Relaxed structures from a DFT study of an O vacancy near the interface of amorphous SiO2 on monolayer MoS2

They can include metastable forms and reference structures, such as a clean host or a free molecule. Learned potentials proposed many of the starting structures, and made any amorphous part.

A periodic cell (H8Mo16O85S32Si41), relaxed in r2SCAN+rVV10:
182
Lattice="12.6898 0 0 0 10.9897 0 0 0 22.2049" pbc="T T T"
S 2.485 2.726 1.588
S 5.654 2.721 1.589
S 8.827 2.714 1.576
S 12.004 2.718 1.573
S 0.905 5.474 1.585
S 4.069 5.468 1.598
S 7.235 5.462 1.59
S 10.416 5.468 1.574
S 2.499 8.216 1.627
S 5.654 8.216 1.596
S 8.828 8.224 1.586
S 11.997 8.211 1.591
S 0.901 10.959 1.589
S 4.067 10.964 1.595
S 7.235 10.961 1.587
S 10.415 10.953 1.577
Mo 0.899 1.805 3.139
Mo 4.07 1.808 3.145
Mo 7.244 1.804 3.141
Mo 10.415 1.8 3.131
Mo 8.833 4.545 3.133
Mo 12.002 4.555 3.127
Mo 7.249 7.298 3.139
Mo 10.41 7.298 3.137
Mo 8.825 10.043 3.139
Mo 12.001 10.044 3.142
Mo 5.654 4.548 3.15
Mo 2.483 4.553 3.152
Mo 0.894 7.297 3.152
Mo 4.078 7.292 3.162
Mo 2.485 10.056 3.16
Mo 5.655 10.051 3.152
S 2.48 2.718 4.704
S 5.66 2.717 4.705
S 8.836 2.716 4.694
S 11.999 2.729 4.673
S 0.887 5.463 4.705
S 4.071 5.459 4.714
S 7.252 5.463 4.696
S 10.413 5.462 4.683
S 2.482 8.216 4.713
S 5.671 8.211 4.702
S 8.827 8.211 4.697
S 11.992 8.212 4.704
S 0.889 10.97 4.707
S 4.071 10.977 4.708
S 7.246 10.967 4.703
S 10.407 10.954 4.679
H 4.696 8.573 7.06
O 10.89 1.46 7.173
H 11.652 6.775 7.195
H 10.666 0.6 7.543
O 4.432 9.376 7.52
O 10.835 4.046 7.695
H 10.063 8.282 7.74
O 10.892 6.715 7.785
O 9.526 9.094 7.781
O 0.475 2.769 7.885
O 7.033 9.819 8.003
Si 11.534 2.638 8.062
Si 5.511 10.083 8.493
O 5.095 0.652 8.581
Si 10.731 5.345 8.664
O 2.971 2.193 8.769
Si 8.256 9.071 8.773
Si 1.424 2.381 9.154
O 7.825 7.575 9.234
O 9.268 5.396 9.333
Si 4.407 1.819 9.445
O 5.428 3.06 9.483
O 6.576 5.315 9.619
O 0.794 0.976 9.746
O 11.277 2.341 9.655
O 11.944 5.238 9.725
Si 7.937 6.126 9.916
O 5.482 9.494 9.998
O 8.59 9.885 10.125
O 3.98 5.08 10.176
O 1.238 3.529 10.301
Si 5.442 4.423 10.345
O 1.62 6.129 10.361
O 11.044 10.837 10.408
Si 12.018 1.14 10.457
Si 0.542 4.951 10.646
O 3.781 7.616 10.599
Si 3.123 6.2 10.942
O 4.167 1.483 11.011
Si 4.47 8.954 11.114
Si 9.547 10.756 11.051
O 8.935 1.274 11.169
O 3.295 10.042 11.376
O 8.026 6.101 11.538
O 12.333 1.531 11.996
O 5.627 4.271 11.961
O 10.499 5.918 12.019
Si 3.584 0.464 12.109
O 0.174 5.045 12.237
O 9.002 3.671 12.251
Si 8.452 2.16 12.442
O 6.829 2.128 12.543
Si 9.074 5.285 12.456
O 3.123 5.968 12.549
O 5.346 8.763 12.471
O 0.613 10.104 12.476
O 9.597 10.114 12.546
O 2.246 1.13 12.723
O 12.431 7.64 12.671
Si 0.692 0.689 12.89
Si 11.847 6.145 12.875
O 4.711 0.182 13.248
Si 5.91 3.289 13.233
Si 0.629 8.771 13.391
O 2.153 8.214 13.561
Si 5.662 9.894 13.602
O 7.207 10.33 13.643
O 8.973 1.345 13.763
Si 8.773 10.714 13.821
Si 2.769 6.753 13.913
O 8.901 5.615 14.017
O 6.909 4.009 14.336
O 0.22 0.864 14.417
O 11.451 6.031 14.445
O 1.637 5.962 14.78
O 4.134 6.88 14.787
O 2.97 3.801 14.916
O 0.07 9.233 14.857
Si 4.317 2.917 15.038
O 5.287 9.266 15.037
Si 9.976 6.076 15.126
O 9.363 10.105 15.181
Si 0.389 10.681 15.527
O 3.869 1.456 15.59
O 9.399 7.505 15.609
Si 1.966 4.729 15.783
Si 4.736 7.959 15.823
Si 6.854 3.785 15.951
O 1.934 10.694 15.989
O 5.268 3.561 16.228
O 0.686 3.867 16.316
Si 9.243 8.951 16.301
O 7.679 2.435 16.36
O 10.052 5.039 16.363
O 12.13 0.056 16.74
Si 2.889 0.803 16.695
O 7.496 4.983 16.846
O 5.942 7.39 16.766
O 3.567 8.466 16.822
O 2.712 5.304 17.106
O 7.816 9.168 17.073
O 9.853 1.245 17.29
O 10.471 9.041 17.322
O 2.007 1.921 17.454
Si 8.976 4.924 17.567
Si 8.544 2.094 17.699
Si 0.816 2.994 17.706
O 3.755 0.002 17.793
Si 11.315 0.875 17.856
Si 6.652 8.353 17.887
Si 3.83 9.409 18.119
O 12.157 2.231 18.167
O 9.061 3.505 18.334
O 5.411 9.209 18.532
H 7.054 0.643 18.559
O 9.31 6.117 18.58
Si 2.283 5.3 18.681
O 7.646 1.354 18.818
O 12.608 8.678 18.831
Si 11.082 9.215 18.807
O 1.281 4.021 18.871
O 1.515 6.652 19.057
O 11.14 10.828 19.107
O 7.409 7.708 19.159
O 2.657 9.031 19.168
H 4.211 4.5 19.48
Si 1.3 8.179 19.527
O 3.591 5.217 19.631
Si 8.889 7.24 19.668
O 10.039 8.395 19.756
O 1.02 8.317 21.107
O 8.785 6.639 21.157
H 8.027 6.1 21.401
H 1.759 8.248 21.724

A periodic cell (H8Mo16O85S32Si41, charge +1, net moment 1 μB), relaxed in r2SCAN+rVV10:
182
Lattice="12.6898 0 0 0 10.9897 0 0 0 22.2049" pbc="T T T"
S 0.958 0.004 1.617
S 4.117 0.01 1.628
S 7.279 0.006 1.615
S 8.873 2.747 1.603
S 2.538 2.761 1.619
S 5.701 2.756 1.622
S 12.057 2.751 1.599
S 0.959 5.508 1.612
S 4.12 5.505 1.63
S 7.279 5.492 1.619
S 10.463 5.499 1.597
S 12.053 8.244 1.613
S 5.699 8.252 1.623
S 8.874 8.252 1.605
S 10.465 10.986 1.598
S 2.553 8.253 1.656
Mo 10.465 1.832 3.15
Mo 12.05 4.589 3.148
Mo 0.949 1.84 3.164
Mo 4.119 1.843 3.177
Mo 7.292 1.838 3.167
Mo 2.532 4.588 3.178
Mo 5.702 4.582 3.18
Mo 8.881 4.579 3.155
Mo 0.944 7.332 3.173
Mo 4.129 7.33 3.192
Mo 7.295 7.332 3.159
Mo 10.459 7.33 3.152
Mo 2.535 10.091 3.189
Mo 5.702 10.083 3.18
Mo 8.873 10.075 3.155
Mo 12.052 10.077 3.158
S 0.936 0.015 4.727
S 4.122 0.019 4.736
S 7.299 0.008 4.721
S 8.888 2.749 4.711
S 2.528 2.754 4.729
S 5.71 2.751 4.731
S 12.046 2.763 4.687
S 0.935 5.499 4.723
S 4.12 5.495 4.74
S 7.302 5.499 4.717
S 10.462 5.499 4.698
S 2.53 8.25 4.736
S 5.724 8.247 4.729
S 8.877 8.242 4.704
S 12.04 8.247 4.716
S 10.458 10.986 4.689
O 10.922 1.495 7.143
H 4.358 8.399 7.53
O 4.354 9.36 7.537
H 10.543 0.717 7.566
O 10.82 4.093 7.686
H 11.869 7.007 7.684
H 10.005 8.257 7.723
O 9.431 9.045 7.701
O 10.95 6.766 7.84
O 0.464 2.821 7.873
O 6.969 9.802 7.967
Si 11.525 2.686 8.057
O 5.061 0.658 8.514
Si 5.458 10.084 8.486
O 2.949 2.203 8.734
Si 10.728 5.375 8.686
Si 8.196 9.062 8.743
Si 1.408 2.397 9.142
O 7.766 7.58 9.243
O 9.245 5.426 9.301
Si 4.382 1.815 9.411
O 5.408 3.051 9.458
O 11.25 2.36 9.635
O 6.566 5.299 9.611
O 0.761 0.99 9.702
O 11.941 5.235 9.735
Si 7.912 6.128 9.919
O 5.456 9.515 9.995
O 8.571 9.907 10.059
O 3.968 5.077 10.151
O 1.231 3.527 10.304
Si 5.425 4.409 10.334
O 1.613 6.129 10.346
Si 11.991 1.148 10.431
O 11.013 10.851 10.367
O 3.781 7.614 10.55
Si 0.542 4.95 10.66
Si 3.12 6.201 10.923
O 4.141 1.453 10.967
Si 9.516 10.763 11.016
O 8.902 1.278 11.143
Si 4.447 8.951 11.108
O 3.261 10.026 11.366
O 8.018 6.094 11.536
O 5.601 4.257 11.947
O 12.312 1.532 11.968
O 10.491 5.899 12.017
Si 3.557 0.455 12.086
O 8.985 3.664 12.241
O 0.175 5.049 12.244
Si 8.432 2.153 12.43
O 6.81 2.126 12.542
Si 9.064 5.274 12.459
O 3.127 5.984 12.527
O 5.321 8.755 12.461
O 0.583 10.104 12.454
O 9.56 10.102 12.5
O 2.221 1.131 12.691
O 12.408 7.639 12.662
Si 0.668 0.689 12.868
Si 11.834 6.143 12.88
O 4.69 0.181 13.219
Si 5.891 3.288 13.23
Si 0.608 8.774 13.375
O 2.134 8.219 13.535
Si 5.639 9.895 13.588
O 7.187 10.322 13.626
O 8.964 1.328 13.738
Si 8.756 10.698 13.793
Si 2.753 6.761 13.893
O 8.894 5.602 14.019
O 6.886 4.024 14.325
O 0.2 0.868 14.395
O 11.439 6.03 14.449
O 1.615 5.964 14.745
O 4.111 6.887 14.776
O 0.055 9.238 14.841
O 2.951 3.805 14.902
Si 4.298 2.923 15.031
O 5.257 9.277 15.024
Si 9.963 6.069 15.131
O 9.358 10.087 15.146
Si 0.37 10.688 15.509
O 3.855 1.461 15.581
O 9.381 7.495 15.612
Si 1.939 4.736 15.755
Si 4.713 7.967 15.81
Si 6.833 3.798 15.94
O 1.915 10.704 15.974
O 5.247 3.575 16.221
O 7.655 2.444 16.341
O 0.662 3.874 16.292
Si 9.23 8.95 16.284
O 10.04 5.04 16.374
O 12.11 0.058 16.723
Si 2.868 0.813 16.682
O 7.479 4.989 16.843
O 5.923 7.402 16.75
O 3.545 8.472 16.814
O 2.678 5.327 17.079
O 7.803 9.18 17.052
O 9.83 1.248 17.267
O 10.456 9.04 17.313
O 1.986 1.933 17.438
Si 8.955 4.919 17.57
Si 8.518 2.09 17.678
Si 0.792 3.003 17.683
O 3.727 0.011 17.787
Si 11.293 0.884 17.832
Si 6.636 8.368 17.864
O 12.133 2.24 18.146
Si 3.813 9.419 18.105
O 9.031 3.495 18.332
H 6.993 0.661 18.506
O 5.396 9.223 18.516
O 9.286 6.098 18.606
Si 2.258 5.31 18.653
O 7.618 1.334 18.788
O 1.253 4.035 18.849
Si 11.06 9.229 18.797
O 12.585 8.689 18.862
O 1.488 6.654 19.063
O 7.394 7.721 19.137
O 11.116 10.841 19.091
O 2.645 9.034 19.164
H 4.265 4.601 19.293
Si 1.289 8.184 19.522
O 3.582 5.212 19.583
Si 8.869 7.255 19.654
O 10.016 8.409 19.754
O 1.058 8.315 21.122
O 8.739 6.68 21.164
H 8.045 6.033 21.317
H 1.852 8.285 21.666

A periodic cell (H8Mo16O85S32Si41, charge +1, net moment 1 μB), relaxed in r2SCAN+rVV10:
182
Lattice="12.6898 0 0 0 10.9897 0 0 0 22.2049" pbc="T T T"
S 0.739 0.106 1.422
S 3.915 0.106 1.408
S 7.092 0.103 1.412
S 10.266 0.098 1.418
S 8.685 2.849 1.418
S 2.328 2.857 1.413
S 5.511 2.85 1.41
S 11.851 2.854 1.417
S 0.746 5.603 1.425
S 3.917 5.593 1.419
S 7.099 5.592 1.422
S 10.276 5.594 1.435
S 2.338 8.34 1.448
S 5.508 8.345 1.418
S 8.685 8.344 1.419
S 11.843 8.34 1.432
Mo 0.749 1.936 2.974
Mo 3.92 1.94 2.962
Mo 7.095 1.934 2.971
Mo 10.267 1.932 2.975
Mo 2.333 4.682 2.98
Mo 5.508 4.677 2.971
Mo 8.686 4.676 2.98
Mo 11.854 4.684 2.981
Mo 0.743 7.428 2.989
Mo 3.926 7.424 2.978
Mo 7.1 7.428 2.971
Mo 10.262 7.426 2.987
Mo 2.332 10.187 2.977
Mo 5.503 10.184 2.968
Mo 8.673 10.173 2.971
Mo 11.85 10.175 2.983
S 0.748 0.108 4.537
S 3.916 0.12 4.518
S 7.087 0.104 4.529
S 10.25 0.096 4.522
S 2.337 2.848 4.53
S 5.506 2.847 4.526
S 8.681 2.843 4.535
S 11.856 2.856 4.519
S 0.747 5.596 4.545
S 3.925 5.592 4.532
S 7.094 5.594 4.529
S 10.264 5.592 4.543
S 5.511 8.346 4.52
S 8.671 8.344 4.535
S 11.847 8.345 4.547
S 2.339 8.351 4.536
H 4.854 9.189 6.639
O 11.49 1.256 7.048
H 10.793 0.626 7.257
H 12.011 6.634 7.344
O 4.662 9.867 7.297
H 10.318 8.376 7.637
O 11.129 3.871 7.672
O 9.74 9.153 7.687
O 11.2 6.559 7.859
Si 11.873 2.478 8.023
O 0.811 2.689 7.988
O 7.233 9.825 8.041
Si 5.701 10.077 8.505
Si 10.958 5.154 8.656
Si 8.481 9.022 8.689
O 3.235 2.052 9.009
O 8.106 7.475 8.978
O 5.46 0.582 9.082
O 9.425 5.206 9.179
Si 1.667 2.237 9.297
O 11.485 2.098 9.574
O 5.599 3.117 9.622
O 6.697 5.36 9.558
Si 4.67 1.813 9.726
Si 8.147 6.057 9.714
O 5.442 9.029 9.719
O 1.029 0.803 9.799
O 12.058 4.964 9.837
O 8.797 9.698 10.129
Si 12.214 0.923 10.421
Si 5.622 4.516 10.405
O 4.166 5.181 10.399
O 11.277 10.593 10.383
O 1.397 3.335 10.484
O 1.69 5.936 10.561
Si 0.633 4.731 10.809
O 3.582 7.665 10.944
Si 4.554 8.918 11.045
Si 9.778 10.586 11.015
O 9.252 1.153 11.067
Si 3.153 6.152 11.19
O 3.594 10.212 11.23
O 4.445 1.675 11.341
O 8.273 6.09 11.325
O 12.439 1.318 11.986
O 10.722 5.961 11.997
O 9.273 3.652 12.089
O 5.907 4.356 12.053
Si 3.772 0.491 12.202
O 7.121 2.09 12.289
Si 8.784 2.107 12.282
Si 9.284 5.295 12.28
O 5.541 8.832 12.335
O 0.244 4.843 12.405
O 9.775 10.025 12.544
O 0.809 9.949 12.593
O 2.359 1.057 12.72
O 3.165 5.855 12.797
Si 0.83 0.555 12.911
O 12.677 7.469 12.941
Si 11.977 6.018 13.014
Si 6.446 3.291 13.103
O 4.771 0.098 13.433
O 7.342 10.438 13.494
Si 0.795 8.687 13.604
Si 5.851 9.852 13.557
O 9.198 1.323 13.66
O 8.897 5.723 13.776
O 2.323 8.167 13.848
Si 8.919 10.695 13.757
O 7.584 3.708 14.191
Si 2.894 6.68 14.164
O 0.442 0.827 14.445
O 11.389 5.865 14.53
O 5.452 3.022 14.62
O 5.693 9.065 14.947
Si 3.767 2.703 14.987
Si 9.843 6.013 15.041
O 4.295 6.801 14.98
O 0.154 9.242 15
O 1.774 5.915 15.077
O 9.358 10.071 15.161
Si 6.918 3.405 15.624
O 9.306 7.446 15.553
Si 0.31 10.73 15.639
O 3.327 4.018 15.795
Si 4.953 7.973 15.879
O 3.68 1.452 15.994
O 9.63 4.897 16.199
Si 2.01 4.865 16.288
Si 9.27 8.895 16.263
O 7.367 2.076 16.397
O 11.77 0.233 16.516
O 1.667 10.781 16.51
O 0.757 3.863 16.585
O 7.063 4.67 16.611
O 3.785 8.737 16.701
O 6.039 7.411 16.963
Si 2.699 0.842 17.161
O 10.596 8.908 17.16
O 7.932 9.164 17.166
Si 8.543 4.834 17.401
O 9.597 1.164 17.546
O 2.4 5.607 17.667
Si 8.233 1.959 17.823
Si 11.142 0.833 17.871
O 1.921 2 17.956
Si 0.655 3.02 18.006
Si 6.742 8.443 18.03
O 3.631 0.015 18.167
O 11.976 2.188 18.233
Si 3.899 9.409 18.177
O 8.652 3.471 18.256
O 8.815 6.112 18.309
O 0.025 8.536 18.649
O 5.491 9.341 18.583
Si 11.174 9.045 18.66
H 6.682 0.609 18.805
O 7.315 1.314 18.965
O 11.179 10.651 19.007
O 2.778 8.687 19.084
O 0.885 4.101 19.188
Si 1.991 5.312 19.229
O 7.441 7.902 19.38
Si 8.868 7.142 19.582
O 10.161 8.132 19.557
Si 1.297 8.245 19.63
O 1.347 6.641 19.875
O 3.34 4.87 19.992
H 3.4 4.952 20.949
O 8.942 6.366 20.981
O 0.937 9.084 20.954
H 8.165 5.914 21.328
H 1.552 9.046 21.698

A periodic cell (H8Mo16O85S32Si41, charge +2), relaxed in HSE06+D3(BJ):
182
Lattice="12.6898 0 0 0 10.9897 0 0 0 22.2049" pbc="T T T"
S 0.687 0.338 1.427
S 3.866 0.346 1.421
S 7.041 0.341 1.426
S 10.215 0.335 1.434
S 2.278 3.097 1.429
S 5.458 3.091 1.427
S 8.631 3.09 1.432
S 11.798 3.093 1.431
S 0.692 5.839 1.444
S 3.865 5.831 1.436
S 7.046 5.834 1.44
S 5.457 8.581 1.435
S 8.633 8.574 1.435
S 10.224 5.837 1.452
S 2.285 8.576 1.462
S 11.789 8.576 1.45
Mo 0.696 2.17 2.963
Mo 3.869 2.177 2.959
Mo 7.043 2.173 2.965
Mo 10.214 2.172 2.967
Mo 2.28 4.92 2.978
Mo 5.455 4.916 2.969
Mo 8.633 4.916 2.976
Mo 11.801 4.919 2.979
Mo 0.689 7.665 2.985
Mo 3.874 7.662 2.975
Mo 7.046 7.669 2.972
Mo 10.211 7.665 2.987
Mo 2.281 10.423 2.962
Mo 5.452 10.42 2.961
Mo 8.623 10.409 2.965
Mo 11.801 10.412 2.976
S 0.704 0.341 4.502
S 7.039 0.342 4.5
S 10.2 0.336 4.496
S 3.86 0.353 4.49
S 2.281 3.082 4.504
S 5.454 3.085 4.503
S 8.628 3.083 4.508
S 11.803 3.084 4.495
S 0.693 5.833 4.522
S 3.872 5.83 4.51
S 7.042 5.833 4.507
S 10.211 5.828 4.52
S 2.286 8.591 4.507
S 5.455 8.59 4.504
S 8.619 8.585 4.513
S 11.796 8.586 4.523
H 5.062 9.891 6.62
H 10.906 0.808 6.926
O 11.777 1.172 7.094
H 12.115 6.464 7.168
O 4.976 10.49 7.367
O 11.312 3.758 7.725
H 10.436 8.414 7.654
O 11.372 6.454 7.776
O 9.84 9.165 7.761
Si 12.058 2.377 8.104
O 1.001 2.579 8.166
O 7.398 9.898 8.313
Si 11.102 5.093 8.62
Si 5.881 10.282 8.668
Si 8.645 9.002 8.822
O 8.245 7.457 9.039
O 9.559 5.17 9.105
O 6.818 5.347 9.357
O 5.769 0.701 9.513
O 3.329 1.868 9.453
Si 1.753 2.175 9.539
O 11.6 1.988 9.639
O 5.439 3.306 9.595
Si 8.274 5.985 9.648
O 5.303 9.133 9.659
Si 4.831 1.899 9.949
O 12.145 4.952 9.856
O 1.128 0.755 10.043
Si 5.668 4.743 10.289
O 4.376 5.681 10.32
O 9.025 9.541 10.298
O 1.783 5.952 10.489
Si 12.296 0.885 10.592
O 1.48 3.36 10.628
O 11.461 10.499 10.635
Si 0.717 4.783 10.831
O 3.344 7.99 10.994
Si 4.483 9.11 11.028
Si 3.181 6.394 11.133
O 9.436 1.038 11.158
Si 9.941 10.474 11.191
O 8.283 5.848 11.263
O 3.789 10.578 11.257
O 4.807 1.956 11.782
O 5.919 4.371 11.881
O 10.669 6.007 11.979
O 12.529 1.38 12.142
O 7.318 2.169 12.114
O 9.534 3.537 12.106
Si 8.928 2.054 12.297
Si 9.328 5.155 12.253
O 5.474 8.875 12.29
O 0.272 4.992 12.396
Si 3.911 0.638 12.454
Si 6.048 2.961 12.615
O 1.038 10.066 12.645
O 3.207 5.989 12.714
O 9.859 9.977 12.735
O 12.644 7.596 12.791
O 2.497 1.258 12.851
Si 11.948 6.143 12.947
Si 0.984 0.658 13.017
O 7.345 10.356 13.446
Si 0.8 8.736 13.533
O 4.838 0.054 13.617
Si 5.872 9.759 13.585
O 9.145 1.289 13.726
O 8.855 5.387 13.771
Si 8.886 10.661 13.843
O 2.267 8.156 13.907
Si 2.842 6.663 14.132
O 5.958 3.053 14.225
O 11.342 6.009 14.455
O 0.614 0.818 14.576
O 1.66 5.852 14.935
O 5.716 8.873 14.906
O 0.038 9.232 14.881
Si 9.787 5.965 14.962
O 4.172 6.718 15.048
O 9.11 7.386 15.347
O 9.166 10.039 15.28
O 2.786 3.619 15.385
Si 0.14 10.659 15.607
Si 6.401 3.18 15.824
O 3.502 0.952 15.883
Si 4.904 7.883 15.892
Si 1.769 4.722 16.061
O 9.709 4.914 16.182
Si 9.13 8.738 16.235
O 11.492 0.15 16.303
O 7.396 1.986 16.296
Si 3.525 2.525 16.255
O 7.102 4.573 16.266
O 0.487 3.811 16.533
O 4.982 3.014 16.641
O 3.773 8.762 16.668
O 1.281 10.597 16.772
O 5.915 7.298 17.018
O 10.517 8.644 17.047
Si 2.576 0.432 17.125
Si 8.459 4.778 17.203
O 7.853 8.965 17.221
O 2.392 5.289 17.447
O 2.236 2.09 17.496
O 9.643 1.229 17.674
Si 8.202 1.932 17.734
Si 11.119 0.649 17.79
Si 0.685 2.888 17.86
O 12.261 1.791 18.146
O 8.529 3.47 18.136
O 8.591 6.078 18.129
Si 6.65 8.296 18.103
Si 3.826 9.202 18.237
O 3.386 10.778 18.316
Si 11.096 8.791 18.547
O 12.626 8.258 18.58
O 7.203 1.186 18.747
O 5.381 9.158 18.679
O 11.151 10.409 18.841
Si 2.07 5.088 19.05
O 2.694 8.376 19.014
O 1.05 3.795 19.117
Si 8.759 6.954 19.498
O 7.344 7.762 19.456
O 10.065 7.935 19.462
Si 1.206 7.947 19.551
H 7.45 1.025 19.657
O 3.484 4.767 19.735
O 1.297 6.333 19.682
H 3.58 4.798 20.689
O 8.898 6.048 20.807
O 0.862 8.709 20.911
H 8.121 5.808 21.317
H 1.475 8.69 21.657

A periodic cell (H8Mo16O85S32Si41, charge +1, net moment 1 μB), relaxed in HSE06+D3(BJ):
182
Lattice="12.6898 0 0 0 10.9897 0 0 0 22.2049" pbc="T T T"
S 0.741 0.099 1.533
S 3.91 0.102 1.527
S 7.085 0.1 1.526
S 10.262 0.093 1.525
S 5.505 2.85 1.528
S 8.678 2.843 1.527
S 11.85 2.848 1.526
S 2.327 2.856 1.529
S 0.747 5.599 1.537
S 3.914 5.592 1.538
S 7.089 5.587 1.536
S 10.27 5.591 1.536
S 5.502 8.338 1.536
S 8.68 8.343 1.53
S 11.842 8.335 1.541
S 2.34 8.338 1.572
Mo 0.746 1.932 3.065
Mo 3.916 1.937 3.06
Mo 7.091 1.931 3.065
Mo 10.263 1.927 3.063
Mo 2.331 4.68 3.077
Mo 5.501 4.675 3.071
Mo 8.681 4.671 3.067
Mo 11.851 4.68 3.067
Mo 0.739 7.423 3.082
Mo 3.922 7.416 3.08
Mo 7.099 7.423 3.064
Mo 10.258 7.422 3.072
Mo 2.329 10.184 3.076
Mo 5.499 10.18 3.064
Mo 8.671 10.169 3.062
Mo 11.846 10.171 3.07
S 0.739 0.106 4.61
S 3.913 0.119 4.596
S 7.087 0.101 4.6
S 10.249 0.091 4.587
S 2.332 2.843 4.605
S 5.503 2.842 4.604
S 8.68 2.84 4.604
S 11.851 2.851 4.586
S 0.738 5.591 4.617
S 3.92 5.586 4.616
S 7.095 5.59 4.603
S 10.259 5.587 4.603
S 2.331 8.346 4.613
S 5.514 8.339 4.59
S 8.671 8.341 4.604
S 11.841 8.341 4.613
H 4.93 9.105 6.627
O 11.089 1.397 7.139
H 11.798 6.644 7.053
O 4.678 9.768 7.279
H 10.937 0.493 7.418
H 10.314 8.454 7.619
O 11.056 3.957 7.701
O 11.133 6.647 7.747
O 9.79 9.261 7.711
O 0.686 2.674 7.899
Si 11.745 2.54 8.047
O 7.254 9.934 8.009
Si 5.705 10.139 8.448
Si 10.945 5.284 8.613
Si 8.501 9.157 8.673
O 3.172 2.145 8.842
O 5.393 0.668 8.906
O 8.136 7.618 9.011
Si 1.616 2.317 9.182
O 9.454 5.352 9.249
O 5.541 3.197 9.414
O 6.75 5.444 9.39
Si 4.604 1.892 9.561
O 11.492 2.215 9.643
Si 8.147 6.186 9.697
O 5.515 9.172 9.732
O 1.027 0.902 9.777
O 12.083 5.168 9.755
O 8.814 9.856 10.103
Si 5.628 4.6 10.174
O 1.38 3.462 10.327
O 4.195 5.286 10.264
O 11.304 10.717 10.421
Si 12.253 1.044 10.467
O 1.738 6.048 10.457
Si 0.667 4.867 10.688
O 3.646 7.737 10.867
Si 4.588 9.002 11.021
Si 9.809 10.671 11.024
O 9.269 1.254 11.106
Si 3.197 6.233 11.102
O 4.384 1.737 11.165
O 3.607 10.267 11.218
O 8.182 6.209 11.339
O 6.038 4.437 11.766
O 12.514 1.414 12.022
O 10.61 5.729 11.987
Si 3.811 0.586 12.137
O 8.607 3.728 12.338
O 0.261 4.962 12.279
O 5.562 8.869 12.311
O 7.009 2.008 12.399
Si 8.64 1.981 12.364
Si 9.108 5.41 12.356
O 0.792 10.007 12.539
O 9.77 10.076 12.534
O 2.41 1.1 12.735
O 3.172 5.893 12.694
Si 6.824 3.556 12.792
O 12.454 7.559 12.758
Si 0.891 0.597 12.929
Si 11.921 6.042 12.91
O 4.857 0.19 13.317
Si 0.662 8.699 13.48
Si 5.824 9.888 13.539
O 7.363 10.359 13.562
O 9.16 1.295 13.719
O 2.148 8.1 13.724
Si 8.923 10.645 13.805
O 8.825 5.695 13.891
Si 2.787 6.652 14.076
O 6.735 3.896 14.324
O 11.383 5.91 14.433
O 0.474 0.795 14.462
O 4.156 6.836 14.925
O 5.515 9.127 14.91
O 0.014 9.22 14.881
O 1.651 5.877 14.953
Si 9.897 6.032 15.08
O 9.428 10.037 15.177
Si 4.034 2.654 15.325
O 2.811 3.685 15.311
O 9.354 7.461 15.549
Si 0.246 10.659 15.605
Si 4.832 7.988 15.83
O 3.553 1.238 15.926
Si 6.725 3.598 15.944
Si 1.811 4.698 16.063
O 7.641 2.306 16.297
O 5.189 3.298 16.294
O 9.854 4.942 16.254
Si 9.28 8.883 16.3
O 11.714 0.189 16.478
O 0.489 3.848 16.507
O 1.564 10.591 16.523
O 3.696 8.7 16.724
O 7.325 4.848 16.776
O 5.97 7.419 16.848
Si 2.588 0.703 17.105
O 7.886 9.142 17.096
O 10.557 8.869 17.254
O 2.422 5.312 17.433
Si 8.807 4.844 17.491
O 9.546 1.001 17.588
O 1.784 1.922 17.771
Si 8.329 2.025 17.765
Si 11.112 0.758 17.858
Si 0.538 2.958 17.892
Si 6.697 8.394 17.943
O 11.873 2.145 18.2
Si 3.855 9.368 18.195
O 3.515 10.95 18.188
O 8.928 3.446 18.278
O 9.137 6.069 18.453
O 5.463 9.291 18.543
H 6.734 0.731 18.724
O 0.005 8.456 18.723
Si 11.179 9.015 18.741
O 7.237 1.537 18.839
Si 2.042 5.134 19.023
O 11.248 10.623 19.023
O 0.895 3.974 19.092
O 2.773 8.648 19.139
O 7.435 7.775 19.231
O 1.443 6.486 19.628
Si 8.888 7.153 19.636
Si 1.316 8.09 19.626
O 10.128 8.207 19.683
H 3.782 3.923 19.76
O 3.352 4.768 19.887
O 8.819 6.487 21.089
O 0.958 8.714 21.058
H 8.01 6.083 21.408
H 1.597 8.634 21.775
